crystal	space group	case	functional	remark	γ_surf [J/m²]	experiment
half-Heusler PdZrGe	-	(110)-oriented surface, 6.5-Å-thick slab	DFT (LDA)	doubtful: it includes the strain energy of another functional's geometry	2.2	-
monoclinic SnPb₄S₄Se	Cm, No. 8	(010)-oriented surface, 6.3-Å-thick slab	DFT (r2SCAN)	-	0.5	-
tetragonal GaNa₃I₄	I4/mmm, No. 139	(100)-oriented surface, 6.4-Å-thick slab	DFT (r2SCAN)	-	0.1	-
monoclinic ZnGePAs	Cc, No. 9	(010)-oriented surface, 11.8-Å-thick slab	DFT (PBEsol)	-	0.8	-
rhombohedral Ru	R-3m, No. 166	(0001)-oriented surface, 17.1-Å-thick slab	EAM (force field)	-	2.9	-
La4SnSe3	I4/mmm	(100) surface, 12.3 Å film	DFT (PBEsol)	-	0.6	-
rhombohedral Cu₃Ni₂Pt	R-3m, No. 166	(0001)-oriented surface, 12.5-Å-thick slab	r2SCAN+rVV10	-	1.8	-
tetragonal Al₂BaSi₂	I4/mmm, No. 139	(101)-oriented surface, 8.0-Å-thick slab	DFT (r2SCAN)	doubtful: it includes the strain energy of another functional's geometry	0.7	-
hexagonal ZnV₄C₂S	P-6m2, No. 187	(11-20)-oriented surface, 4.5-Å-thick slab	DFT (PBEsol)	-	2.5	-
MgB	R-3m	(11-20) surface, 9.4 Å film	DFT (PBEsol)	-	1.7	-
monoclinic Zn₆Au₂Pd	C2/m, No. 12	(100)-oriented surface, 4.2-Å-thick slab	DFT (r2SCAN)	-	1.2	-
Fe	Fm-3m	(111) surface, 5.9 Å film	MEAM (force field)	-	2.1	Fe (phase not stated): mean surface energy = 1.915 J/m² (at high temperature, zero creep)
trigonal Al₂VTi₃N₂	P3m1, No. 156	(11-20)-oriented surface, 7.3-Å-thick slab	DFT (PBEsol)	-	2.5	-
hexagonal ZnIrLa	P-6m2, No. 187	(11-20)-oriented surface, 10.8-Å-thick slab	hybrid DFT (HSE06)	doubtful: it includes the strain energy of another functional's geometry	1.1	-
tetragonal PtGdSi	I4₁md, No. 109	(110)-oriented surface, 5.8-Å-thick slab	HISS	doubtful: it includes the strain energy of another functional's geometry	1.5	-
rhombohedral Hg₃MgTe₄	R3m, No. 160	(11-20)-oriented surface, 6.9-Å-thick slab	hybrid DFT (HSE06)	doubtful: it includes the strain energy of another functional's geometry	0.2	-
cubic MgS₂	Pa-3, No. 205	(001)-oriented surface, 15.2-Å-thick slab	PET-MAD-S 1.6 (machine-learned potential)	-	0.5	-
tetragonal Bi₂CoHf₄	I4/mcm, No. 140	(101)-oriented surface, 11.5-Å-thick slab	DFT (r2SCAN)	-	1.6	-
tetragonal La₂MgN₂	I4/mmm, No. 139	(101)-oriented surface, 10.8-Å-thick slab	DFT (r2SCAN)	-	1.1	-
IrCo5	P-62m	(10-10) surface, 3.8 Å film	hybrid DFT (HSE06)	doubtful: it includes the strain energy of another functional's geometry	1.5	-
Hf2TiC2	C2/m	(001) surface, 17.6 Å film	hybrid DFT (HSE06)	doubtful: it includes the strain energy of another functional's geometry	2.2	-
hexagonal ZnPd₅	P-62m, No. 189	(10-10)-oriented surface, 4.1-Å-thick slab	PET-MAD-S 1.6 (machine-learned potential)	-	1.8	-
hexagonal MnYC₂	P6₃/mmc, No. 194	(11-20)-oriented surface, 6.7-Å-thick slab	DFT (r2SCAN)	doubtful: it includes the strain energy of another functional's geometry	1.8	-
ZrV2Ga4	I4/mmm	(101) surface, 12.0 Å film	PET-OMat-S (machine-learned potential)	-	1.4	-